DFT results

We ran HSE06 (partly with r2SCAN force constants) + T-matrix and Boltzmann transport on a substitutional Nb impurity at the C site (NbC) in 4H-SiC (space group P63mc, hexagonal) (4H polytype, quasi-cubic (k) C site, charge +2, 1 unpaired electron, Nb relaxed off the site, no free-carrier scattering, averaged over directions) (remark: the same calculation in r2SCAN missed its lab check on dopants that give free carriers; the defect's scattering is probably a little low; leaves out scattering by the defect's spin or reorientation; rough, as it's largely extrapolated to long waves; from a small supercell, whose images affect the defect strongly) and found that its κL at room temperature with 1 × 10²¹ defects/cm³ is 51.6 W/(m K). When a substitutional O impurity at the As site (OAs) in zinc-blende GaAs (charge +1, no free-carrier scattering, 1e20 defects/cm³) is calculated with HSE06 (partly with r2SCAN force constants) + T-matrix and Boltzmann transport (remark: the same calculation in r2SCAN missed its lab check on dopants that give free carriers; the defect's scattering is probably a little low), the κL (300 K, defect IFC perturbation only) is 22.4 W/(m K). When a substitutional La impurity at the Si site (LaSi) in beta-Si3N4 (space group P63/m, hexagonal) (charge -1, La relaxed off the site, like an interstitial beside a vacancy, no free-carrier scattering, averaged over directions) is calculated with HSE06 (partly with r2SCAN force constants) + T-matrix and Boltzmann transport (remark: the same calculation in r2SCAN missed its lab check on dopants that give free carriers; the defect's scattering is probably a little low; this method makes the pure crystal's conductivity far too high), the κL at room temperature with 1 × 10¹⁷ defects/cm³ is 203 W/(m K), the lattice thermal conductivity at room temperature for a defect concentration of 1 × 10¹⁸ cm⁻³ is 193 W/(m K), the phonon contribution to the thermal conductivity at room temperature with 1 × 10¹⁹ defects per cm³ is 142 W/(m K) and the lattice contribution to the thermal conductivity at room temperature with 1 × 10²⁰ defects per cm³ is 54.9 W/(m K). We ran r2SCAN + T-matrix and Boltzmann transport on a substitutional Se impurity at the N site (SeN) in wurtzite AlN (charge +1, no free-carrier scattering, 1e20 defects/cm³, averaged over directions) (remark: this method missed its lab check on dopants that give free carriers) and found that its phonon thermal conductivity at room temperature with the defect's mass mismatch but unchanged force constants is 161 W/(m K). We ran PBEsol (partly with r2SCAN force constants) + T-matrix and Boltzmann transport on Sc on Ga's site in wurtzite GaN (space group P63mc) (neutral, 1e20 defects/cm³, averaged over directions) (remark: the same calculation in r2SCAN missed its lab check; from a small supercell, whose images affect the defect strongly) and found that its κph at room temperature for a 20 nm phonon-boundary scattering length is 19.0 W/(m K), its κph at room temperature for a 100 nm phonon-boundary scattering length is 49.0 W/(m K) and its κph at room temperature for a 1000 nm phonon-boundary scattering length is 101 W/(m K). We ran PBEsol (partly with r2SCAN force constants) + T-matrix and Boltzmann transport on a substitutional Ca impurity at the Ga site (CaGa) in β-Ga2O3 (space group C2/m, monoclinic) (octahedral Ga site, charge -1, no free-carrier scattering, 1e20 defects/cm³, averaged over directions) (remark: the same calculation in r2SCAN missed its lab check on dopants that give free carriers; the defect's scattering is probably a little low) and found that its κL (300 K, defect IFC perturbation only) is 14.8 W/(m K). We ran PBEsol (partly with r2SCAN force constants) + T-matrix and Boltzmann transport on Al on Zn's site in wurtzite ZnO (space group P63mc) (charge +1, no free-carrier scattering, averaged over directions) (remark: the same calculation in r2SCAN missed its lab check on dopants that give free carriers; the defect's scattering is probably a little low) and found that its κL at room temperature with 1 × 10¹⁷ defects/cm³ is 46.4 W/(m K), its lattice thermal conductivity at room temperature for a defect concentration of 1 × 10¹⁸ cm⁻³ is 46.3 W/(m K), its phonon contribution to the thermal conductivity at room temperature with 1 × 10¹⁹ defects per cm³ is 45.4 W/(m K), its lattice contribution to the thermal conductivity at room temperature with 1 × 10²⁰ defects per cm³ is 38.8 W/(m K) and its κL at room temperature with 1 × 10²¹ defects/cm³ is 20.4 W/(m K). When a substitutional Cr dopant (CrGe) in diamond-cubic Ge (space group Fd-3m, cubic) (charge -1, 3 unpaired electrons, no free-carrier scattering, 1e20 defects/cm³) is calculated with HSE06 (partly with r2SCAN force constants) + T-matrix and Boltzmann transport (remark: the same calculation in r2SCAN missed its lab check on dopants that give free carriers; leaves out scattering by the defect's spin or reorientation; from a small supercell, whose images affect the defect strongly), the κph at room temperature for a 20 nm phonon-boundary scattering length is 6.63 W/(m K), the κph at room temperature for a 100 nm phonon-boundary scattering length is 11.8 W/(m K) and the κph at room temperature for a 1000 nm phonon-boundary scattering length is 16.0 W/(m K).